- rutile stannic oxide (space group P4$_{2}$/mnm, tetragonal), uniaxial strain ∥ [001]: -3%, transverse dimensions constant: r²SCAN energy difference ΔE with respect to the unstrained lattice 16.66 meV per atom, σ$_{uniaxial}$ (tensile > 0) -14.44 GPa
- SiSn (space group P6$_{3}$mc, hexagonal), biaxial ε$_{∥}$ = -1%, (0001) plane: GGA-PBEsol energy difference ΔE with respect to the unstrained lattice 2.493 meV per atom, average in-plane stress (σ$_{xx}$ + σ$_{yy}$)/2 (tensile > 0) -1.507 GPa
- Na$_{2}$TaBiO$_{6}$ (space group R3, rhombohedral), biaxial ε$_{∥}$ = +0.8%, (10$\bar{1}$0) plane: MACE-MPA-0 (machine-learned potential) energy difference ΔE with respect to the unstrained lattice 1.158 meV per atom, average in-plane stress (σ$_{xx}$ + σ$_{yy}$)/2 (tensile > 0) 1.757 GPa
- Sn$_{5}$Ge$_{4}$Si (space group Imm2, orthorhombic), [001], [100] shear strain component = +0.75%: PET-MAD-S 1.6 (machine-learned potential) energy difference ΔE with respect to the unstrained lattice 0.112 meV per atom, shear stress τ 0.209 GPa
- Ag$_{2}$HgGeTe$_{4}$ (space group I$\bar{4}$2m, tetragonal), biaxial ε$_{∥}$ = +1.5%, (100) plane: PBEsol+D3(BJ) energy difference ΔE with respect to the unstrained lattice 1.607 meV per atom, average in-plane stress (σ$_{xx}$ + σ$_{yy}$)/2 (tensile > 0) 0.600 GPa
- Al$_{2}$Te$_{5}$ (space group Cmc2$_{1}$, orthorhombic), biaxial ε$_{∥}$ = +2%, (001) plane: rVV10 energy difference ΔE with respect to the unstrained lattice 4.150 meV per atom, average in-plane stress (σ$_{xx}$ + σ$_{yy}$)/2 (tensile > 0) 0.948 GPa
- In$_{6}$NP$_{4}$As (space group R3, rhombohedral), biaxial ε$_{∥}$ = +1%, (0001) plane: r²SCAN+rVV10 energy difference ΔE with respect to the unstrained lattice 2.267 meV per atom, average in-plane stress (σ$_{xx}$ + σ$_{yy}$)/2 (tensile > 0) 1.501 GPa
- B2 ruthenium aluminide, [001], [110] shear strain component = +1.5%: PET-MAD-S 1.6 (machine-learned potential) energy difference ΔE with respect to the unstrained lattice 1.214 meV per atom, shear stress τ 1.913 GPa